An N atom (in C4H15HfN4; bonded to 2 H and N; accepting an H bond from N) of the adsorbed product of the step N-Hf(NMe2)3* + N2H4 → N-Hf(NMe2)2(NHNH2)* + HNMe2 (earlier: Hf(NMe2)4 binds at N-H and loses NMe2 as HNMe2) on (0001) surface of β-Si3N4 with NH2 and NH coverages of 6.0 and 6.0 nm⁻² (θ = 0.67 nm⁻²) was studied in PBEsol ΔSCF on r²SCAN+rVV10 geometries (remark: its lab check passed, but had no case like this; the product may have lower forms), where its EB(N 1s) (adsorbate-free surface E_vac = 0, calibrated to one experimental line) equals 403.80 eV and its nitrogen 1s core-electron binding energy shift (ΔCEBE) from the same level in the substrate equals 3.25 eV.